Computed values

HSE06 run on Cu3AsTe4 (I-42m), [100] axis strained uniaxially by -1% finished: calculated energy band gap = 0.00 eV
PBEsol run on CaIn3Zn (I4mm) finished: bulk resistivity × MFP, c direction = 54.42 10⁻¹⁶ Ω m²